Formula	Space group	System	Method	Result
CuMg₃NiV	F4̄3m, no. 216	j: 0.32, double counting: fixed, bands: r2scan, kelvin: 600	r2SCAN+DMFT at 600 K with J = 0.32 eV and a fixed double counting, paramagnetic	charge gap of the paramagnetic DMFT solution 0.0 eV; DMFT mass enhancement 1/Z 1.32; linear specific-heat coefficient γ (DMFT, per f.u.) 11.2 mJ/(mol K²); maximum persistent local magnetic moment along one axis in the paramagnetic state (DMFT) 0.45 μ_B; maximum instantaneous local moment along a single axis (DMFT) 1.80 μ_B
CoGaMn₂	Imm2, no. 44	-	r2SCAN	modulus of rigidity 77 GPa; Young's modulus (Y) 190 GPa